Computed values

Within DFT (r2SCAN), the (112) surface of Sc2Pt2GeTe [I-42d] (remark: may be polar) is found to have a surface energy of 1.28 J m-2.
Pb3Te2Se(12-32) surface [No. 164] was studied in r²SCAN+rVV10, where its surface energy equals 0.41 J m-2.